Computed values

Q: What does DFT (LDA) give for the (110) surface of cubic CoFe [#221] (8.0 Å film) (remark: doubtful: it includes the strain energy of another functional's geometry)?
A: The γ_surf is 3.1 J m-2.

Task: estimate the MACE-MPA-0 (machine-learned potential) result for the (110) surface of half-Heusler InLiSn (7.1 Å film).
Answer: γ_surf 0.4 J m-2

Q: What does DFT-PBEsol give for the (100) surface of orthorhombic Co₂NiSi₆ [#71] (3.8 Å film)?
A: The γ_surf is 1.8 J m-2.

Q: What does DFT-PBE give for the (11-20) surface of rhombohedral GeSSnTe [#160] (8.3 Å film) (remark: doubtful: it includes the strain energy of another functional's geometry)?
A: The γ_surf is 0.1 J m-2.

Q: What does DFT-PBEsol give for the (010) surface of monoclinic BiSb₃Se₂Te₄ [#8] (4.2 Å film)?
A: The γ_surf is 0.3 J m-2.

Q: What does r²SCAN+D3(BJ) give for the (100) surface of tetragonal AsBeLi [#129] (11.3 Å film) (remark: doubtful: it includes the strain energy of another functional's geometry)?
A: The γ_surf is 0.9 J m-2.

Task: estimate the DFT-PBEsol result for the (11-20) surface of α-germanium(II) telluride [#160] (12.5 Å film).
Answer: γ_surf 0.3 J m-2

Q: What does DFT-PBE give for the (100) surface of monoclinic ordered KCl₀.₆Br₀.₄ [#12] (13.3 Å film)?
A: The γ_surf is 0.3 J m-2.

Task: estimate the r²SCAN+D3(BJ) result for the (100) surface of monoclinic ordered Sc₀.₈In₀.₂N [#12] (9.2 Å film).
Answer: γ_surf 3.8 J m-2

Q: What does DFT-PBEsol give for the (11-20) surface of AlB2-type Al₂Th (4.4 Å film)?
A: The γ_surf is 1.6 J m-2.

Task: estimate the DFT-PBEsol result for the (110) surface of Li2GaPTe [P4/mmm] (10.1 Å film).
Answer: γ_surf 0.3 J m-2

Q: What does MACE-MPA-0 (machine-learned potential) give for the (110) surface of CsCl-type MgRh (6.5 Å film)?
A: The γ_surf is 1.5 J m-2.

When Ag (Fm-3m) is measured, the mean surface energy is 1.12 J/m² (polycrystal).
Task: estimate the DFT-PBEsol result for the (0001) surface of Ag [R-3m] (4.7 Å film).
Answer: γ_surf 1.0 J m-2

Task: estimate the DFT-PBE result for the (100) surface of tetragonal germanium monoarsenide (5.6 Å film).
Answer: γ_surf 0.6 J m-2

Q: What does PBEsol+D3 give for the (110) surface of monoclinic indium digermanate (5.3 Å film)?
A: The γ_surf is 1.3 J m-2.

Task: estimate the r²SCAN+rVV10 result for the (11-20) surface of trigonal C₄Si₃Ti [#156] (7.8 Å film) (remark: doubtful: it includes the strain energy of another functional's geometry).
Answer: γ_surf 2.6 J m-2